r2SCAN run on Nb4InO5F (P4/mmm, no. 123) finished: colour CIELAB (L*) = 71, colour CIELAB (a*) = -3, colour CIELAB (b*) = 17, colour CIELAB (C*) = 17
r2SCAN+rVV10 run on C4H2N2NiO5S (P2_1, no. 4) finished: electron density of states mass = 13 m_e, effective density of conduction states at 300 K = 1.1e+21 per cm³, distance to the next conduction band of its spin = 0.01 eV, hole mass = 40 m_e, hole density of states mass = 18 m_e, effective density of valence states at 300 K = 1.9e+21 per cm³
r2SCAN run on V2Fe3Zn (P4/mmm) finished: interband ε2 (3 eV) = 20, interband ε2 (5 eV) = 9.1
r2SCAN run on Ca2Ir4ZnSi3 (P-4m2) finished: resistivity times mean free path along worst axis = 28.9 ×10⁻¹⁶ Ω m²